Computed values

A neutral N vacancy in Sc3Hf2N5 (R-3m) was studied in r²SCAN, where its change in total supercell magnetisation on introducing a vacancy equals 0.00 μ_B.
Within HSE06 without dispersion (on r2SCAN+rVV10's structures), MnBiSbSeS₃ (Cmc2₁) (scheme: MBD-FI, parts: layers) is found to have an exfoliation energy E_exf at the HSE06 level with no vdW term of 5.9 meV/Å^2.
Interstitial H in Zn19Hf3Zr16NbN40 (Cm) was studied in r²SCAN, where its binding energy of a single interstitial H atom equals 2.31 eV, its ΔV on adding one H atom equals 0.5 Å^3 and its change in total magnetic moment of the cell on adding one H atom equals 0.00 μ_B.
Within r²SCAN, a (0 0 1)-oriented wurtzite-derived Mg₂SbN₃ surface (remark: may be polar) is found to have an E_surf of 1.68 J/m^2.
Te₂₀O₄₁ (P1) was studied in r²SCAN, where its formation energy equals -1.03 eV per atom.
Within HSE, Y5Mo2O12 (C2/m) is found to have a calculated energy band gap of 1.28 eV.
CdS₂ (cadmium sulfide) (Pnnm) was studied in G0W0 with spin-orbit coupling, where its calculated energy band gap equals 1.91 eV.
The (110) surface of CaPt3Ti4O12 (Im-3) was studied in r²SCAN, where its E_surf equals 1.10 J/m^2.
A (112̄0)-oriented surface of Ba-Pd-Ag-Cd compound Ba₂Pd₃Ag₈Cd₆ (R3̄m) was studied in r²SCAN, where its E_surf equals 0.78 J/m^2.
Within r2SCAN+rVV10, tin(II) sulfide (SnS) (P2₁3) (spin polarization neglected) is found to have a density ρ of 4.70 g/cm3 and an E_coh of 3.74 eV per atom. Experiment gives SnS (Pnma) a cohesive energy of 682 kJ/mol, or 3.53 eV per atom (heats of formation). Experiment gives SnS (herzenbergite, Pnma) a density of 5.22 g/cm³.
Ca₃Pb₄Se₇ (calcium lead selenide) (R3̄m) was studied in r2SCAN+rVV10, where its magnetization M equals 0.00 Bohr magnetons per atom.
Within r²SCAN, the (010) surface of Zr2GeO6 (C2/c) is found to have an E_surf of 1.15 J/m^2.
Al₂RbCs₂AsSe₃ (Pnma) was studied in HSE, where its calculated minimum direct energy gap equals 2.66 eV and its calculated SOC-corrected band gap equals 2.65 eV.
FeNi4Al (P4/mmm) was studied in r²SCAN, where its maximum local magnetic moment equals 3.03 μ_B, its μ0M equals 0.79 T, its Fermi-level spin polarization magnitude equals 57 % and its ferromagnetic stabilization energy relative to the lowest competing magnetic order equals 11 meV per magnetic atom.
Within HSE, MgGa₃SnP₅ (magnesium gallium tin phosphide) (P1) is found to have a calculated minimum direct energy gap of 2.17 eV and a calculated SOC-corrected band gap of 2.01 eV.
Within learned potential, on a structure that it relaxed and DFT didn't, the (101) surface of Pt4Cu3Ga (I4/mmm) is found to have a MLIP adsorption energy of O (MLIP-relaxed structure, no DFT relaxation) of 1.29 eV, an OH adsorption energy from a machine learning potential (structure relaxed with that potential, not DFT) of 0.29 eV and a MLIP-predicted ΔE_O* − ΔE_OH* on a structure relaxed with the MLIP only of 1.00 eV.